## solid Cu(C13H25N2)(C8H18Si2) (C13H25N2 has SMILES CC(=CC(C)=NCC(C)C)[N-]CC(C)C, C8H18Si2 has SMILES C[Si](C)(C)C#C[Si](C)(C)C), molecular crystal in the P-1 structure, primitive cell of 2 formula units
rev-vdW-DF2 results
density: 1.161 g/cc
lowest optical phonon frequency at Γ: 22 1/cm

## wurtzite Ga0.75Sc0.25N containing 2.08 at.% boron relative to total cations, 0 GPa, Ga35Sc12BN48 quasirandom supercell, single configuration
r²SCAN+rVV10 results
density: 5.344 g/cc
effective frequency of polar phonons polarised perpendicular to c: 545 1/cm
effective polar optical phonon frequency parallel to the c axis: 480 1/cm

## Li and Ti co-doped wurtzite GaN (12.5% and 25% of cation sites, respectively), 0 GPa, Ga30Ti12Li6N48 quasirandom supercell, single configuration
r²SCAN+rVV10 results
density: 5.082 g/cc
effective frequency of polar phonons polarised perpendicular to c: 546 1/cm
effective polar optical phonon frequency parallel to the c axis: 432 1/cm

## orthorhombic TiSi2 (space group Fddd, orthorhombic), random substitution of silicon by carbon, Si-site fraction 18%, overall site fraction 11.9/100
DFT (PBEsol) results
remark: the lattice partly rebuilt itself on relaxing
density: 4.11 g/cc
volume dilatation referred to a perfect lattice of as many sites (uncertain by no less than 0.5 percentage points): -3.9 %

## amorphous-phase Ru50Zr50, NM calculation
RPBE on rescaled r²SCAN cells results
remark: not checked against measurements; a learned potential made the glass
density: 8.55 g/cc

## solid Al(C13H35N3Si3)Cl (C13H35N3Si3 has SMILES C[Si](C)(C)[N-]CCN(CC[N-][Si](C)(C)C)[Si](C)(C)C), molecular crystal in the P21/c structure, primitive cell of 4 formula units
rev-vdW-DF2 results
density: 1.165 g/cc
cell edge length parallel to the unique axis: 10.135 Å

## monoclinic (P21/c) HfO2 with Sr on 6.25% of the cation sites and compensating vacancies on 3.12% of the O sites, clamped to the polar phase's (111) plane at 0% biaxial strain, in its own lowest orientation, one quasi-random Hf30Sr2O62 cell
r²SCAN+rVV10 results
remark: the monoclinic phase is strongly distorted
density: 9.593 g/cc
effective polar phonon wavenumber: 273 1/cm

## ZrO2 in the tetragonal P42/nmc structure with Zn replacing 3.12% of the cations, charge-balanced by vacancies on 1.56% of the O sites, epitaxially strained to the (111) plane of the polar phase at -2% biaxial strain, in its own lowest-energy orientation, single Zr31ZnO63 SQS
r²SCAN+rVV10 results
density: 6.072 g/cc
effective polar phonon wavenumber: 220 1/cm

## polar orthorhombic (Pca21) Hf0.5Zr0.5O2 with Y on 6.25% of the cation sites, Sc on 6.25% of the cation sites and compensating vacancies on 3.12% of the O sites, stress-free, one quasi-random Hf14Zr14Y2Sc2O62 cell
r²SCAN+rVV10 results
remark: the polar phase is strongly distorted
density: 7.756 g/cc
effective polar phonon wavenumber: 227 1/cm

## monoclinic (P21/c) Hf0.5Zr0.5O2 with Se on 3.12% of the anion sites, stress-free, one quasi-random Hf16Zr16O62Se2 cell
r²SCAN+rVV10 results
density: 8.087 g/cc
effective polar phonon wavenumber: 330 1/cm

## hexagonal Al3Ir (space group P63/mmc, hexagonal), random substitution of iridium by aluminum, Ir-site fraction 25%, overall site fraction 6.2/100
DFT (PBEsol) results
remark: the perfect host distorts too; the lattice partly rebuilt itself on relaxing; a cell changed shape, which a film might not allow
density: 6.11 g/cc
volume dilatation referred to a perfect lattice of as many sites (uncertain by no less than 0.5 percentage points): 3.5 %

## Sn-doped polar orthorhombic (Pca2_1) ZrO2 with Sn on 3.12% of the cation sites and uncompensated vacancies on 3.12% of the O sites, 0 GPa, Zr31SnO62 quasirandom supercell, single configuration
r²SCAN+rVV10 results
density: 6.017 g/cc
effective polar phonon wavenumber: 296 1/cm

## Mg and Si co-doped wurtzite Al0.67Sc0.33N (8.33% and 8.33% of cation sites, respectively), 0 GPa, Al24Sc16Si4Mg4N48 quasirandom supercell, single configuration
r²SCAN+rVV10 results
density: 3.363 g/cc
effective frequency of polar phonons polarised perpendicular to c: 602 1/cm
effective polar optical phonon frequency parallel to the c axis: 480 1/cm

## solid Cu(C7H11N2)(C6H12) (C7H11N2 has SMILES CC([NH-])=CC1=NCCC1, C6H12 has SMILES C=CC(C)(C)C), P212121 molecular crystal, primitive cell of 4 formula units
rev-vdW-DF2 results
density: 1.353 g/cc
shortest unit-cell edge: 5.513 Å
second-largest lattice constant: 12.524 Å
length of the longest crystallographic axis: 19.257 Å

## solid Al2(dmae)2Cl4, molecular crystal, space group P21/c, 2 formula units per primitive cell, hypothetical packing copied from the Ga analogue
rev-vdW-DF2 results
density: 1.501 g/cc
cell edge length parallel to the unique axis: 10.190 Å
lowest optical phonon frequency at Γ: 22 1/cm

## tetragonal HfO2:Ti (P42/nmc, Ti at 12.5% of cations), 0 GPa, Hf28Ti4O64 quasirandom supercell, single configuration
r²SCAN+rVV10 results
remark: the tetragonal cell is distorted, and is tetragonal only on average; the atoms moved further after the cell was relaxed, which leaves some stress
density: 9.792 g/cc

## cubic Mo (space group Im-3m, cubic), random distribution of interstitial hydrogen, 6.0 defects per 100 lattice sites
DFT (PBEsol) results
density: 10.4 g/cc
volume dilatation referred to a perfect lattice of as many sites (uncertain by no less than 0.5 percentage points): 1.2 %

## ZrO2 in the tetragonal P42/nmc structure with La replacing 6.25% of the cations, charge-balanced by vacancies on 1.56% of the O sites, epitaxially strained to the (111) plane of the polar phase at -2% biaxial strain, in its own lowest-energy orientation, single Zr30La2O63 SQS
r²SCAN+rVV10 results
density: 6.123 g/cc
effective polar phonon wavenumber: 144 1/cm

## monoclinic (P21/c) ZrO2 with Sc on 6.25% of the cation sites and compensating vacancies on 1.56% of the O sites, clamped to the polar phase's (111) plane at +1% biaxial strain, in its own lowest orientation, one quasi-random Zr30Sc2O63 cell
r²SCAN+rVV10 results
density: 5.935 g/cc
effective polar phonon wavenumber: 341 1/cm

## wurtzite Al0.67Sc0.33N:Si with 18.8% cation-site substitution and 6.25% of cation sites vacant for charge compensation, 0 GPa, Al20Sc16Si9N48 quasirandom supercell, single configuration
r²SCAN+rVV10 results
density: 3.363 g/cc
effective frequency of polar phonons polarised perpendicular to c: 604 1/cm
effective polar optical phonon frequency parallel to the c axis: 449 1/cm

## wurtzite GaN containing 8.33 at.% boron relative to total cations, (0001) growth plane, +1% biaxial strain, disorder represented by a single quasi-random Ga44B4N48 supercell
r²SCAN+rVV10 results
density: 5.986 g/cc
effective frequency of polar phonons polarised perpendicular to c: 552 1/cm
effective polar optical phonon frequency parallel to the c axis: 532 1/cm

## wurtzite AlN containing 4.17 at.% lutetium relative to total cations, 0 GPa, Al46Lu2N48 quasirandom supercell, single configuration
r²SCAN+rVV10 results
density: 3.697 g/cc
effective frequency of polar phonons polarised perpendicular to c: 665 1/cm
effective polar optical phonon frequency parallel to the c axis: 605 1/cm

## Cu3Al (space group Pmmn), antisite disorder, long-range order parameter 0.75, where 1 is ordered and 0 random
DFT (PBEsol) results
density: 7.52 g/cc
volume dilatation referred to a perfect lattice of as many sites (uncertain by no less than 0.5 percentage points): 0.8 %

## 6.25 cat.% La + 6.25 cat.% Ga co-doped tetragonal Hf0.5Zr0.5O2 (P42/nmc) with compensating O vacancies on 3.12% of O sites, 0 GPa, Hf14Zr14La2Ga2O62 quasirandom supercell, single configuration
r²SCAN+rVV10 results
remark: the tetragonal cell is distorted, and is tetragonal only on average
density: 7.976 g/cc

## Sr-doped monoclinic Hf0.5Zr0.5O2 (P21/c) with Sr on 3.12% of cation sites and charge-compensating vacancies on 1.56% of O sites, epitaxially strained to the (001) plane of the polar phase at 0% biaxial strain, in its own lowest-energy orientation, single Zr16Hf15SrO63 SQS
r²SCAN+rVV10 results
density: 7.837 g/cc
effective polar phonon wavenumber: 343 1/cm

## amorphous Ir80Al20, melt-quenched
DFT (PBEsol) results
remark: a learned potential made the glass
density: 18.2 g/cc

## amorphous VN, without spin
r2SCAN meta-GGA results
remark: not checked against measurements; a learned potential made the glass
density: 5.51 g/cc
density of states at the Fermi level: 0.57 states/(eV atom)

## HfO2 with the monoclinic P21/c structure and dual cation substitution by Lu (6.25%) and Nb (6.25%), 0 GPa, Hf28Lu2Nb2O64 quasirandom supercell, single configuration
r²SCAN+rVV10 results
density: 9.921 g/cc
effective polar phonon wavenumber: 341 1/cm

## wurtzite Ga0.75Sc0.25N with Y on 4.17% of the cation sites, stress-free, one quasi-random Ga34Sc12Y2N48 cell
r²SCAN+rVV10 results
density: 5.317 g/cc
effective frequency of polar phonons polarised perpendicular to c: 534 1/cm
effective polar optical phonon frequency parallel to the c axis: 462 1/cm

## solid Sn(C7H5O2)2 (C7H5O2 has SMILES O=c1cccccc1[O-]), molecular crystal in the P-1 structure, primitive cell of 2 formula units
rev-vdW-DF2 results
density: 1.901 g/cc

## tetragonal (P42/nmc) HfO2 doped with Sc on 6.25% of the cation sites, with compensating vacancies on 1.56% and uncompensated vacancies on 3.12% of the O sites, 0 GPa, Hf30Sc2O61 quasirandom supercell, single configuration
r²SCAN+rVV10 results
remark: the tetragonal cell is distorted, and is tetragonal only on average
density: 10.136 g/cc
effective polar phonon wavenumber: 267 1/cm

## solid Zn(C4H11NO)(acac)2 (C4H11NO has SMILES CN(C)CCO), molecular crystal in the P-1 structure, primitive cell of 2 formula units
rev-vdW-DF2 results
density: 1.393 g/cc